Simulation summary

Compound, Space group, Case, Method, Result
CaLi₂Na₂P₂, "R3̄m, #166", -, M05-2X, theoretical smallest direct gap 3.937 eV
GaAl2B2Sb5, R3m, -1.5% uniaxial strain along [0001], vdW-DF2, volume 27.0 Å³/atom